r2SCAN run on interstitial Cd in porous organosilicate glass (SiCOH) (methyl:Si ratio 2:3), total charge 0, sample mean over the set of cells (remark: not checked against measurements; the glass is a bond-switching model) finished: migration energy barrier to a distance of 10 Å, referenced to the lowest site = 0.09 eV
rev-vdW-DF2 run on Ru(0001), with a quarter layer of O in hcp hollows (2×2), band of the Ru-O stretch of O bonded to Ru and W (one mode per cell) at the reacting site after the step WF6 → WF5* + F*, 1.0 nm² cell (remark: such values missed their lab check in r2SCAN+rVV10; the product may have lower forms) finished: harm. freq. = 384 1/cm
r²SCAN on HSE06 geometries run on AlN, point defect Na_{Al}, charge -1, spin 1/2, about Cs symmetry, nucleus: Al with 4 N at 1.88 to 1.90 Å, 4.57 Å from the atom with the most spin, mean of 2 alike (remark: the isotropic part lacks core polarization) finished: a_iso(²⁷Al) = 0.18 MHz, ²⁷Al dipolar hyperfine coupling b (A_∥ = a_iso + 2b) = 1.44 MHz
HISS run on Zn on Hf's site near the interface of amorphous HfO2 on amorphous InGa3Zn2O8, 5.6 Å into the amorphous HfO2 from interface 2, at a site bonded to 7 O, Fermi level at the VBM of amorphous InGa3Zn2O8, against hcp Zn and hcp Hf (remark: one site in one model; not converged with the cell's size; a hybrid's energy for a metal is a doubtful reference; not checked against measurements) finished: E^f (q = +2) = 6.76 eV, E^f (q = +1) = 8.66 eV
LAK ΔSCF on r²SCAN geometries run on amorphous InGaZnO4, In atom (with a share of the trapped electrons; neighbours O at 2.18, 2.48 and 2.50 Å; nearest metal Zn at 3.24 Å; 2.26 Å from the defect) at an O vacancy holding two H (charge 0; as one H on metal and a hydroxyl; the missing O was bonded to 3 In; nearest metals In at 2.0 Å, In at 2.2 Å, In at 2.3 Å, Zn at 3.0 Å and In at 3.2 Å) (remark: not checked against measurements; a learned potential made the glass; includes a lasting rearrangement of the glass) finished: indium 3d core-level binding energy minus its mean value in the film without defects = -0.43 eV
HSE06 run on cubic Y2O3 (Ia-3), Sn on Y's site, on the Y site with 6 O neighbours at a mean 2.28 Å, net spin 1 μB at charge 0 and 0 μB at charge -1 (remark: one charge is never the lowest (negative U); such energies were too low in their lab check) finished: vertical emission energy for radiative electron capture at charge state 0 = 0.76 eV, vertical optical ionization energy, electron to the conduction band, initial charge state -1 = 3.52 eV
r²SCAN on HSE06 geometries run on monoclinic ZrO2 (P21/c, no. 14), (Ga_{Zr}–Vac_{O}) defect complex, charge +2, spin 1/2, on the O site with 3 Zr at a mean 2.09 Å, about C1 symmetry, nucleus: O with 1 Ga at 1.92 Å and 2 Zr at 2.07 to 2.20 Å, 2.57 Å from the atom with the most spin finished: nuclear quadrupole coupling constant of ¹⁷O = -3.26 MHz, N↑ − N↓ in the atom's Voronoi cell = 0.093 electrons
r²SCAN+rVV10 run on V_N–Cd_B pair in isolated 1L h-BN (remark: the electrons may not be bound; such values missed their lab check) finished: (−1/−2) double acceptor level above the valence band = 6.00 eV, position of the -1/-2 defect transition level relative to E_vac = -0.04 eV
r2SCAN run on 4H-SiC, (Mg_{Si}–F_{i}) defect complex, 4H polytype, -1 charge state, Si site with 4 C neighbors at 1.88–1.89 Å (remark: such values missed their lab check) finished: initial-state shift in C 1s core-electron binding energy (ΔCEBE) from its perfect-crystal value, for a single atom 3.2 Å from the defect center = -0.11 eV, initial-state Si 2p core-level binding energy shift relative to the pristine crystal, averaged over 2 atoms at 3.2 Å from the defect center (lower value of 2 inequivalent site types at that distance) = -0.68 eV, mean Si 2p BE shift vs. defect-free bulk in the initial-state approximation (2 atoms 3.2 Å from the defect centre, higher-valued of 2 groups at this distance) = -0.31 eV, initial-state shift in Si 2p core-electron binding energy (ΔCEBE) from its perfect-crystal value, for a single atom 3.3 Å from the defect center = -0.57 eV, initial-state chemical shift of the C 1s binding energy with respect to the defect-free host, averaged over 2 atoms located 3.4 Å from the center of the defect = -0.18 eV
PBEsol run on polar orthorhombic (Pca21) HfO2 with Gd on 6.25% of the cation sites and compensating vacancies on 1.56% of the O sites, (001) film at +3% biaxial strain, one quasi-random Hf30Gd2O63 cell, lowest unconstrained path found for polarization reversal in 32 formula units (remark: not checked against measurements; the path passes a structure below both polar states; its saddle is one of uniform reversal) finished: ΔE_sw (switching barrier) = 19.9 meV per formula unit
TASK on r²SCAN geometries run on crystalline GaAs (F-43m) containing 6.25 Hg_Ga impurities per hundred Ga sites (1.4×10²¹ cm⁻³), periodically doped with neutral impurities, r2SCAN cell parameters from before doping, excluding SOC (remark: the same calculation in HSE06 missed its lab check; the mass is rough, as the band is strongly mixed) finished: hole conductivity effective mass = 0.442 m0, unscreened plasma frequency = 2.07 eV
ωB97M-V/SMD//B3LYP-D4 run on aqueous cleavage of the Si-O bond of Si(OH)3-OB(OH)2 (a cluster model of borosilicate glass) by HO2⁻ (keeping its O-O bond), plus 3 explicit H2O, etchant conc. 1 M, proceeding associatively (remark: this method missed its lab check) finished: gas-phase electronic component of the free-energy barrier at 25 °C = 55.2 kJ/mol, continuum solvation contribution to the Gibbs energy of activation at 25 °C = -1.5 kJ/mol, contribution of the zero-point energy change to the free energy of activation at 25 °C = -3.2 kJ/mol, finite-temperature enthalpy correction to the Gibbs free energy barrier (without ZPVE) at 25 °C = -1.1 kJ/mol, −TΔS‡ at 25 °C = 1.9 kJ/mol